trigonal BaMg2P2O8 (P-3) was studied in DFT-HSE06, where its enthalpy of formation equals -2.91 eV/atom.

Within DFT (LDA), rhombohedral Zr3S2Se4 (R3) (remark: doubtful: it includes the strain energy of another functional's geometry) is found to have an enthalpy of formation of -1.46 eV/atom.

Within DFT-PBEsol, orthorhombic MgBe3C4N8 (I222) is found to have a V/N of 10.4 A^3/atom.

Within DFT (LDA), cubic VCr3Pt12 (Im-3m) is found to have a magnetization M of 0.56 Bohr magnetons per atom.

A neutral zirconium-site vacancy in cubic Zr4Ru7Ge6 (Im-3m) (cell size N_atoms = 34) was studied in DFT-PBEsol, where its D(E) averaged from about 0.4 eV below to about 0.4 eV above EF equals 0.687 states/eV per atom.

Within DFT-r2SCAN, triclinic Mg2Zr4In9Pb (P1) (pair in the far arrangement) is found to have a d_min(Pb–Pb) of 5.248 Å.

Within SOGGA, barium at the cesium position in cubic Cs2NaWF6 (Fm-3m) (on 1 of 6 sublattice sites) (remark: doubtful: the average over energy may be far from the value at the Fermi level itself, and can even change the other way) is found to have a D(E) averaged from about 0.4 eV below to about 0.4 eV above EF of 0.818 states/eV per atom.

tetragonal Ba4SrCa3 (P4/mmm) was studied in DFT-PBEsol, where its D(E) averaged from about 0.4 eV below to about 0.4 eV above EF equals 1.522 states/eV per atom.